Calculated properties

FeB-type HfSi(001) surface, 5.2 Å thin film / DFT-LDA / mean distance to the nearest neighbour 2.523 Å / distance between the film's outermost nuclei 4.209 Å / shortest distance between two atoms 2.386 Å